calcium hafnate [#167] by vdW-DF-cx -> energy relative to the Imma phase 7.72 meV atom⁻¹